First-principles data

With PBE, we obtain for Co₄ZnGa₁₁ in P2/m, monoclinic an enthalpy of formation of -0.26 eV per atom.
Calculations on TaTiN₂ in P4/mmm, tetragonal with LDA yield an enthalpy of formation of -1.76 eV per atom.
With PBEsol, we obtain for FeAuNi₂ in Pmma, orthorhombic an enthalpy of formation of 0.05 eV per atom.
Calculations on TiPt₂NiSi₄ in Pm, monoclinic with PBE yield an enthalpy of formation of -0.52 eV per atom.
With PBEsol, we obtain for Cd₂Mg₆S₇Se in Cm, monoclinic an enthalpy of formation of -1.19 eV per atom.
Calculations on ScSbGe₂Te₂ in P4mm, tetragonal with RPBE (remark: doubtful: it includes the strain energy of another functional's geometry) yield an enthalpy of formation of -0.24 eV per atom.
Calculations on GaAlNP in P3m1, trigonal with PBE yield an enthalpy of formation of -0.43 eV per atom.
Calculations on ScAlPAs in Pmn21 with TPSS (remark: doubtful: it includes the strain energy of another functional's geometry) yield an enthalpy of formation of -0.77 eV per atom.